DFT results

We ran harmonic transition-state theory on r²SCAN+rVV10//rev-vdW-DF2 on the reaction Cu(Me-amd)* → Cu(CH3NC(CH3)NCH2)* + H* on Al-terminated θ-CuAl2(001) precovered with 2.2 Me-amd per nm² (1.83 nm² cell, Me-amd: N,N'-dimethylacetamidinate) (remark: the same calculation in rev-vdW-DF2 missed its lab check on clean surfaces' barriers; the layer has a lower arrangement that the search missed; the surface itself rearranges; the layer rearranges into a higher form than its reference, and a lower one may exist; any barrier to entering the layer is left out; may be too fast, as any rise to the separated fragments isn't counted) and found that its log10(reaction probability per collision from the gas) at 300 °C, site blocking by the layer ignored is 0.0.